{"compound": "orthorhombic Bi2Ca2O7", "space_group": "Imma", "system": "calcium vacancy diffusion, ion charge: 2, path: the easiest", "method": "HSE06 on a learned potential's paths", "migration energy [eV]": 1.36}
{"compound": "wurtzite AlN", "system": "diffusion of the S_N-Vac_N complex, +2 charge state", "method": "RPA+ on r2SCAN's orbitals", "remark": "The guest and the vacancy have formal charges of one sign, so they may repel, and be kept together only by the definition; this method missed its lab check", "diffusion barrier in the (0 0 1) plane [eV]": 4.83}
{"compound": "InGaAs2", "system": "Pt migration by the interstitial mechanism, ordered zinc-blende, charge +1, unpaired electrons: 1", "method": "RPA+ on HSE06's orbitals", "remark": "The search reached its limit of time before it had tried every likely hop, so a lower path is likelier than usual; The program warned of gap_may_close and lost_moment", "activation energy for migration at least along [1 -1 0] [eV]": 0.70}
{"compound": "rutile SnO2", "system": "diffusion of the Nb_Sn-Vac_Sn complex, -3 charge state", "method": "DFT-HSE06", "barrier to migration in the [0 0 1] direction [eV]": 3.82, "energy of the highest-lying transition state in which the impurity atom moves [eV]": 3.08}
{"compound": "bcc Nb", "system": "N_i diffusion", "method": "DFT-r2SCAN", "migration barrier in all three dimensions [eV]": 1.46}
{"compound": "monoclinic ZrO2", "system": "diffusion of the Mg_Zr-Vac_Zr complex, -6 charge state", "method": "DFT-r2SCAN", "remark": "The guest and the vacancy have formal charges of one sign, so they may repel, and be kept together only by the definition", "barrier to migration in the [0 0 1] direction [eV]": 1.89, "energy of the highest-lying transition state in which the impurity atom moves [eV]": 1.54, "upper-bound migration barrier for 2D percolation within the (1 0 0) plane [eV]": 2.33, "upper bound on the 3D migration barrier [eV]": 3.14}
{"compound": "hexagonal ZnKP", "space_group": "P63/mmc", "system": "potassium vacancy diffusion, ion charge: 1, path: the easiest", "method": "HSE06 on a learned potential's paths", "migration energy [eV]": 0.68}
{"compound": "wurtzite ZnO", "system": "zinc vacancy diffusion, -2 charge state", "method": "DFT-HSE06", "remark": "not checked against measurements", "activation energy for one hop over the second-shortest distance (3.24 Å) [eV]": 1.08}
{"compound": "diamond-cubic Si", "system": "diffusion of the Sb_Si-Vac_Si complex, +1 charge state", "method": "DFT-HSE06", "migration barrier in all three dimensions [eV]": 1.18}
{"compound": "monoclinic HfO2", "system": "Si_i diffusion, +4 charge state", "method": "RPA+ on HSE06's orbitals", "remark": "this method missed its lab check", "diffusion barrier in the (1 0 0) plane [eV]": 2.58}
{"compound": "tetragonal SnO", "system": "As_i diffusion, -1 charge state", "method": "DFT-r2SCAN", "migration energy in the (0 0 1) plane [eV]": 0.92, "upper bound on the 3D migration barrier [eV]": 1.69}
{"compound": "garnet Al5Y3O12", "system": "Cr_i diffusion, +3 charge state, unpaired electrons: 3", "method": "DFT-HSE06", "migration barrier in all three dimensions [eV]": 1.49}
{"compound": "zircon-type HfSiO4", "system": "N_i diffusion, +3 charge state", "method": "RPA+ on HSE06's orbitals", "remark": "this method missed its lab check", "migration energy for three-dimensional diffusion [eV]": 2.57}
{"compound": "ZnSe", "system": "Ru migration by the interstitial mechanism, zinc-blende, charge 0, unpaired electrons: 2", "method": "RPA+ on HSE06's orbitals", "remark": "this method missed its lab check", "migration energy for three-dimensional diffusion [eV]": 0.83}
{"compound": "β-Ga2O3", "system": "Cr_i diffusion, +3 charge state, unpaired electrons: 3", "method": "DFT-HSE06", "remark": "In r2SCAN a form with the displaced host atom further from the guest, or the host further rearranged, lies up to 0.3 eV below the lowest compact form; By the program's test, r2SCAN's top is a crossing of two electronic states, and not a smooth saddle", "barrier to migration in the [0 0 1] direction [eV]": 1.44}
{"compound": "fcc Rh", "system": "diffusion of the Ge_Rh-Vac_Rh complex", "method": "DFT-r2SCAN", "migration barrier in all three dimensions [eV]": 1.48, "energy of the highest-lying transition state in which the impurity atom moves [eV]": 0.45, "activation energy of the diffusion coefficient [eV]": 3.09, "vacancy formation energy [eV]": 1.81, "solute–vacancy binding energy Eb (Eb > 0 for attraction) [eV]": 0.20}
{"compound": "bixbyite Sc2O3", "system": "Mg_i diffusion, +2 charge state", "method": "DFT-HSE06", "remark": "1 of the search's elastic bands or relaxations gave no result, which could hide a lower path", "migration barrier in all three dimensions [eV]": 1.54}
{"compound": "orthorhombic NiSi", "system": "diffusion of the Pt_Ni-Vac_Ni complex", "method": "DFT-r2SCAN", "barrier to migration in the [0 1 0] direction [eV]": 2.58, "energy of the highest-lying transition state in which the impurity atom moves [eV]": 2.49, "upper bound on the 3D migration barrier [eV]": 2.60}
{"compound": "diamond-cubic C", "system": "Fe_i diffusion, neutral, unpaired electrons: 2", "method": "RPA+ on r2SCAN's orbitals", "migration energy for three-dimensional diffusion [eV]": 0.94}
{"compound": "rhombohedral AlLaO3", "system": "oxygen vacancy diffusion, +2 charge state", "method": "DFT-HSE06", "remark": "not checked against measurements", "E_mig for a single NN jump of 2.68 Å [eV]": 0.61}
{"compound": "α-quartz GeO2", "system": "Ca_i diffusion, +2 charge state", "method": "DFT-HSE06", "barrier to migration in the [0 0 1] direction [eV]": 0.32}
{"compound": "rhombohedral TaLiO3", "system": "Ni_i diffusion, +2 charge state, unpaired electrons: 2", "method": "DFT-r2SCAN", "migration energy in the (0 0 1) plane [eV]": 1.92, "upper bound on the 3D migration barrier [eV]": 2.09}
{"compound": "monoclinic GeP", "system": "P_i diffusion, path: the easiest", "method": "r2SCAN+rVV10 on a learned potential's paths", "migration energy [eV]": 0.36}
{"compound": "MoS2", "system": "Ar migration by the interstitial mechanism, bulk 2H, charge 0", "method": "RPA+ on HSE06's orbitals", "remark": "r2SCAN's barrier changed by -0.35 eV from the smaller supercell to the larger, so it may not be converged in the cell's size; r2SCAN's value in the smaller cell, where this and the later corrections are taken, differs from the larger cell's by 0.34 eV; The program warned of gap_may_close; this method missed its lab check", "diffusion barrier in the (0 0 1) plane [eV]": 1.45}